freestanding HfO2 membrane with (100) faces and 6 cation layers, derived from the antipolar orthorhombic Pbca polymorph, indexed in a 10.0 × 5.2 × 5.0 Å basis, double-sided H2O adsorption, 2 per side per 26 Å² cell
functional: LDA on r2SCAN+rVV10 geometries
remark: the same calculation in r2SCAN+rVV10 missed its lab check; the bare film is only metastable
integral adsorption energy per H2O, starting from the uncovered film (negative for exothermic uptake): -2.149 eV

a free-standing (100) film of 6 cation layers cut from cubic (Fm-3m) ZrO2, with 1 H2O taken up on each face per 26 Å² cell
functional: r2SCAN+rVV10
remark: this method missed its lab check; the film left that phase as it relaxed, and what it became depends on the search; the bare film was held to its symmetry
integral adsorption energy per H2O, starting from the uncovered film (negative for exothermic uptake): -4.016 eV

a free-standing (001) film of 2 cation layers cut from monoclinic (P21/c) Hf0.5Zr0.5O2, Hf and Zr in alternate planes, with 2 × (O replaced by 2 F) on each face per 27 Å² cell
functional: r2SCAN+rVV10
remark: not checked against measurements; the bare film is only metastable
oxygen-to-fluorine substitution energy of the bare film per O replaced by 2 F (reactant HF, byproduct H2O, negative if favorable): -2.590 eV
change in ionization potential relative to the bare film (from the bulk VBM, averaged over both surfaces): 2.30 eV